Simulation summary

Crystal, Space group, Case, Method, Remark, Result, experiment
NiAs-type scandium monotelluride, -, +3% uniaxial strain along [11-20], PBEsol, doubtful, average band velocity magnitude at EF 2.964 10⁵ m/s, -
BeO, P42/mnm, +4.5% biaxial strain in the (110) plane, AM05, -, min. optical phonon freq. at Γ (imag. as negative) 195.4 cm⁻¹; ⟨ε∞⟩ 3.065; direction-averaged n(0) 1.751, "unstrained BeO (hexagonal, P63mc): refractive index 1.719 (293 K); unstrained BeO (wurtzite, P63mc): electronic permittivity 2.95"
Ba₂RuGaO₆, "Fm3̄m, no. 225", -, LDA, not the ground state; doubtful: it includes the strain energy of another functional's geometry, formation energy -2.32 eV per atom, -
Nb₄CN, "C2/m, no. 12", -, PBEsol, -, electron-phonon resistivity at 300 K 19.9 μΩ·cm, -
In₂S₂Se, "R3̄m, no. 166", -, LDA, -, min. optical phonon freq. at Γ (imag. as negative) -38.18 cm⁻¹, -
LiCuSc₂S₄, "I4̄2m, no. 121", -, HSE06, -, density 2.730 g/cm3; ⟨dNN⟩ 2.395 Å; a-axis lattice constant 5.684 Å; unit-cell edge length c 10.87 Å; average nearest-neighbor distance at the 4-coordinate S site 2.426 Å, -
KNaZn₃O₄, "Cm, no. 8", -, MACE-MPA-0 (machine-learned potential), -, min. optical phonon freq. at Γ (imag. as negative) 86.17 cm⁻¹, -
Co₂FeGa, "P4/mmm, no. 123", -, PBEsol, -, polycrystalline longitudinal elastic wave velocity vl 6.046 km/s; transverse sound velocity vt of the polycrystalline aggregate 3.158 km/s; θD from the mean sound velocity 469.6 K, -